Crystal & Symmetry & System & Functional & Remark & Result & experiment \\
\hline
Al₅InP₃As₃(010) surface & Cm, monoclinic & 17.9 Å film & HSE06@PBE & - & ionization potential 5.70 eV & - \\
CdHgTe2 & P3m1 & (11-20) surface, 11.5 Å film & r2SCAN & - & ionization potential 5.38 eV & - \\
HfZr₂TiO₈ & C222, orthorhombic & - & r²SCAN+rVV10 & doubtful: it includes the strain energy of another functional's geometry & heat of formation -3.71 eV/atom & - \\
hexagonal indium nitride(112̄0) surface & - & 10.7 Å film & r²SCAN0 & - & ionization potential 6.31 eV & - \\
HfZr₂Ti₃N₆ & C2/m, monoclinic & - & PBEsol & - & near-Fermi-level density of states (DOS, window half-width ≈ 0.4 eV) 0.414 states/eV per atom & - \\
CdZn₃S₃Se & R3m, rhombohedral & - & PBEsol & - & lattice parameter a 7.854 Å; cell parameter along the c axis 9.574 Å & - \\
wurtzite aluminum arsenide(101̄0) surface & - & 10.4 Å film & PBE & - & calculated bandgap 1.61 eV & bulk AlAs (phase not stated): band gap 2.22 eV (77 K, indirect) \\
collapsed tetragonal CaFe2As2 & I4/mmm & (101) surface, 11.0 Å film & SevenNet-l3i5 (machine-learned potential) & - & specific surface energy 0.88 J m-2 & - \\
PbSn₃O₄ & Pmm2, orthorhombic & two-dimensional (2D) nanosheet, 1 layer & PBE+D3(BJ) & - & cleavage energy 0.53 J m-2 & - \\
6H-ZnS & P63mc & (10-10) surface, 7.8 Å film & PBE & - & CBM depth below vacuum 4.17 eV & ZnS (zincblende, F-43m): electron affinity 3.9 eV \\
B2 HfRu & - & - & PBEsol & - & near-Fermi-level density of states (DOS, window half-width ≈ 0.4 eV) 0.282 states/eV per atom & - \\
trigonal selenium & - & Cuᵢ⁰ center, 27-atom cell & PBE+D3(BJ) & - & largest displacement of a host atom 0.789 Å & - \\
CoNi2Si3Ge3 & Imm2 & - & MACE-MPA-0 (machine-learned potential) & - & K0 138 GPa & - \\
Ba₃Sr₃GaBiO₂ & P4̄m2, tetragonal & - & SevenNet-l3i5 (machine-learned potential) & - & elastic-constant Debye temperature TD 170.9 K & - \\
rhombohedral lithium niobate(112̄0) surface & R3c, rhombohedral & 5.1 Å film & AM05 & doubtful: it includes the strain energy of another functional's geometry & specific surface energy 0.94 J m-2 & - \\
tetragonal lanthanum dicarbide & I4/mmm, tetragonal & Ba_La center, 1 in 8 & r2SCAN & - & near-Fermi-level density of states (DOS, window half-width ≈ 0.4 eV) 0.294 states/eV per atom & - \\